{"compound": "ScMnSb2", "space_group": "P4/nmm", "method": "r²SCAN", "states at the Fermi level per eV per atom of its element (Sc 3d)": 0.24, "states at the Fermi level per eV per atom of its element (Mn 3d)": 0.35, "states at the Fermi level per eV per atom of its element (Sb 5s)": 0.022, "states at the Fermi level per eV per atom of its element (Sb 5p)": 0.14}